Simulation summary

formula, symmetry, case, functional, result
Si, Fd-3m, "under a constant hydrostatic tension of 2 GPa, in tension along [100], other stresses relaxed, stress and strain counted from the hydrostatic state", DFT-r2SCAN, volume change at 1% tensile strain 0.5 %; volume change at 2.5% tensile strain 1.3 %; volume change at 5% tensile strain 2.7 %; volume change at 7.5% tensile strain 4.2 %; volume change at 10% tensile strain 5.8 %; volume change at 12.5% tensile strain 7.6 %
InP, F-43m, "under uniaxial strain perpendicular to (100), in-plane lattice parameters fixed", DFT-r2SCAN, volume change at 1.2% tensile strain 1.2 %; volume change at 3% tensile strain 3.0 %; volume change at 6% tensile strain 6.0 %; volume change at 9% tensile strain 9.0 %; volume change at 12% tensile strain 12.0 %; volume change at 15% tensile strain 15.0 %